Calculated properties

crystal, space group, system, theory, remark, result
Ni7Ge (nickel germanide), P-6m2, +3.6% biaxial strain in the (0001) plane, HISS, -, density of states within about 0.2 eV of the Fermi energy 0.340 states/eV per atom; spin polarization around the Fermi energy -33.89 %; largest local spin magnetic moment μ_spin 0.959 Bohr magnetons; elastic strain energy 44.18 meV per atom; average in-plane stress (tensile positive) 9.322 GPa
Sr2Cu2HgO2Se2, I4/mmm, -, hybrid DFT (HSE06), -, density of states within about 0.2 eV of the Fermi energy 0.028 states/eV per atom
VNbWRu3, P4mm, -0.8% biaxial strain in the (001) plane, DFT (r2SCAN), -, density of states within about 0.2 eV of the Fermi energy 0.872 states/eV per atom; elastic strain energy 2.071 meV per atom; average in-plane stress (tensile positive) -2.535 GPa
intermetallic AuNi2Sn2, Pmma, -, TM, -, density of states within about 0.2 eV of the Fermi energy 0.434 states/eV per atom
intermetallic Pt2NiCu2Al5, Cm, -, hybrid DFT (HSE06), -, density of states within about 0.2 eV of the Fermi energy 0.222 states/eV per atom
CSi3, P-4m2, -, DFT (LDA), -, density of states within about 0.2 eV of the Fermi energy 0.118 states/eV per atom
YMoN2, R-3m, -, DFT (r2SCAN), -, density of states within about 0.2 eV of the Fermi energy 0.403 states/eV per atom; mean Fermi speed 4.115 10⁵ m/s
β1-trinickel silicide, -, +2.4% shear strain between [110] and [001], OFR2, -, density of states within about 0.2 eV of the Fermi energy 0.559 states/eV per atom; mean Fermi speed 1.527 10⁵ m/s; elastic strain energy 2.746 meV per atom; shearing stress 3.532 GPa
intermetallic V2Mn3Al, Cmmm, -, DFT (r2SCAN), doubtful, density of states within about 0.2 eV of the Fermi energy 0.341 states/eV per atom; spin polarization around the Fermi energy 58.29 %; largest local spin magnetic moment μ_spin 3.145 Bohr magnetons
Mg2Ti4CN, P-3m1, -1% uniaxial strain along [0001], DFT (r2SCAN), -, density of states within about 0.2 eV of the Fermi energy 0.599 states/eV per atom; elastic strain energy 1.050 meV per atom; tension-positive uniaxial stress -2.099 GPa
intermetallic Eu2MgZnAl6, C222, -1.5% biaxial strain in the (100) plane, DFT (PBEsol), -, density of states within about 0.2 eV of the Fermi energy 0.910 states/eV per atom; spin polarization around the Fermi energy 70.53 %; largest local spin magnetic moment μ_spin 6.773 Bohr magnetons; elastic strain energy 4.206 meV per atom; average in-plane stress (tensile positive) -2.166 GPa
Ir2Pt2Cu3, C2/m, -, HSEsol, -, density of states within about 0.2 eV of the Fermi energy 0.605 states/eV per atom
manganese, P63/mmc, at 15 GPa, DFT (LDA), -, density of states within about 0.2 eV of the Fermi energy 1.286 states/eV per atom
B11 TiAu, P4/nmm, -, DFT (r2SCAN), -, density of states within about 0.2 eV of the Fermi energy 0.493 states/eV per atom; mean Fermi speed 4.222 10⁵ m/s
ZrTiPd2Cu2Al2, P-4m2, -, DFT (PBEsol), -, density of states within about 0.2 eV of the Fermi energy 0.462 states/eV per atom
intermetallic WPt7, Fm-3m, -, BEEF-vdW, -, density of states within about 0.2 eV of the Fermi energy 1.323 states/eV per atom